First-principles data

Formula	Space group	System	Functional	Remark	Surface energy [J/m²]
FeCoPd2(110) surface	Pmmm	d_slab = 8.8 Å	DFT-LDA	doubtful: it includes the strain energy of another functional's geometry	2.05
monoclinic caustic soda(010) surface	P21/m	d_slab = 8.4 Å	DFT (PBEsol)	-	0.42